{"compound": "2H-strontium nickelate", "system": "temperature: 600, bands: hse06, doping: 21", "method": "Boltzmann transport at a constant relaxation time (r2SCAN's bands fitted to HSE06's, with spin-orbit coupling)", "p-type Seebeck coefficient S (CRTA, p = 10²¹ cm⁻³, T = 600 K) [μV K⁻¹]": 238, "inertial (conductivity) effective mass at 10²¹ holes/cm³ and 600 K [mₑ]": 3.13, "Fermi surface complexity factor at a hole concentration of 10²¹ cm⁻³ and 600 K": 3.1, "(S²σ)_max for hole doping (CRTA, τ = 10 fs, T = 600 K) [μW/(cm K²)]": 50.9, "maximum p-type power factor along the best axis at 600 K (τ = 10 fs) [μW/(cm K²)]": 66.5, "peak σS² along the most favourable axis relative to σS² along the least favourable axis at equal p-type doping (600 K)": 3.4}
{"compound": "rhombohedral Cu₄Ge₃O₈", "space_group": "R3̄m", "system": "temperature: 600, doping: 21", "method": "a constant relaxation time in r2SCAN with spin-orbit coupling", "p-type Seebeck coefficient S (CRTA, p = 10²¹ cm⁻³, T = 600 K) [μV K⁻¹]": 213}